First-principles data

Q: What does DFT (r2SCAN) give for a (010) slab of orthorhombic Nd2Cu2O5 (space group Pbam)?
A: The H adsorption energy at an anion site is -1.08 eV.

Q: What does DFT (r2SCAN) give for the (100) surface of BiAlSn6O16 (space group P2)?
A: The H adsorption energy at an anion site is -1.74 eV.

Task: estimate the r2SCAN+U result for a (11-2) slab of monoclinic La2MgMoO6 (space group P2_1/c) (on: anion).
Answer: H adsorption energy at an anion site -0.72 eV

Q: What does DFT (r2SCAN) give for a (010) slab of orthorhombic BiScO4 (space group Cmmm)?
A: The H adsorption energy at an anion site is -1.47 eV.

Task: estimate the r2SCAN+U result for a (001) slab of monoclinic Sr2GaV2O9 (space group P2_1/m) (on: anion).
Answer: H adsorption energy at an anion site -3.13 eV

Task: estimate the DFT (r2SCAN) result for a (110) slab of tetragonal Pb2MnO4 (space group P4_2/mbc) (on: anion).
Answer: H adsorption energy at an anion site -0.97 eV

Task: estimate the DFT (r2SCAN) result for a (001) slab of tetragonal MgMn2O4 (space group I4_1/amd) (on: anion).
Answer: H adsorption energy at an anion site 0.32 eV

Q: What does DFT (r2SCAN) give for a (120) slab of tetragonal Nd10SiO4(AsO4)9 (space group I-4) (on: anion)?
A: The H adsorption energy at an anion site is -3.02 eV.

Q: What does r2SCAN+U give for a (201) slab of zeta-V2O5 (space group C2/m) (on: anion)?
A: The H adsorption energy at an anion site is -1.11 eV.

Task: estimate the r2SCAN+U with 1 eV on W result for a (010) slab of orthorhombic InWO4 (space group Cmmm) (on: anion, u: W 1).
Answer: H adsorption energy at an anion site 0.00 eV

Q: What does r2SCAN+U give for a (110) slab of monoclinic AlWO5 (space group C2/c) (on: anion)?
A: The H adsorption energy at an anion site is -3.02 eV.

Task: estimate the r2SCAN+U result for a (211) slab of pyrochlore Y2Mn2O7 (on: anion).
Answer: H adsorption energy at an anion site -2.69 eV

Q: What does r2SCAN+U give for a (001) slab of monoclinic LiCoP2O7 (space group P2_1) (on: anion)?
A: The H adsorption energy at an anion site is -2.56 eV.

Q: What does DFT (r2SCAN) give for a (21-1) slab of monoclinic NdCu2O4 (space group C2/c) (on: anion)?
A: The H adsorption energy at an anion site is -1.99 eV.

Q: What does r2SCAN+U give for a (0001) slab of hexagonal Ca5V3O13 (space group P6_3/m) (on: anion)?
A: The H adsorption energy at an anion site is -2.80 eV.

Q: What does r2SCAN+U give for a (011) slab of orthorhombic CoVO4 (space group Cmcm) (on: anion)?
A: The H adsorption energy at an anion site is -1.74 eV.

Task: estimate the DFT (r2SCAN) result for a (0001) slab of hexagonal MoO3 (space group P6_322) (on: anion).
Answer: H adsorption energy at an anion site -0.79 eV

Task: estimate the DFT (r2SCAN) result for the (11-1) surface of Ba3MoO6 (space group P1) (on: anion).
Answer: H adsorption energy at an anion site -0.70 eV

Task: estimate the DFT (r2SCAN) result for a (0001) slab of trigonal SrMnTeO6 (space group P312) (on: anion).
Answer: H adsorption energy at an anion site -0.55 eV

Task: estimate the r2SCAN+U result for a (001) slab of monoclinic RhTi23O48 (space group Cm) (on: anion).
Answer: H adsorption energy at an anion site -1.58 eV

Task: estimate the DFT (r2SCAN) result for a (31-1) slab of monoclinic PbZr2O6 (space group P2_1/c) (on: anion).
Answer: H adsorption energy at an anion site -2.17 eV

Q: What does r2SCAN+U with 3 eV on Cr give for the (110) surface of Mg5Cr7O16 (space group C2221) (on: anion, u: Cr 3)?
A: The H adsorption energy at an anion site is -2.31 eV.

Q: What does r2SCAN+U give for a (1-10) slab of triclinic Y5W4Mo2O26 (space group P-1) (on: anion)?
A: The H adsorption energy at an anion site is -3.02 eV.

Q: What does DFT (r2SCAN) give for a (112) slab of tetragonal BaUSiO6 (space group P4_2/m) (on: anion)?
A: The H adsorption energy at an anion site is -1.20 eV.